Simulation summary

rev-vdW-DF2 predicts that the H-transfer step from adsorbed CH3CHCHC to the Ru(10-11) surface, CH3CHCHC* → CH2CHCHC* + H* (remark: this method missed its lab check) has an activation barrier from the adsorbed reactant of 0.29 eV.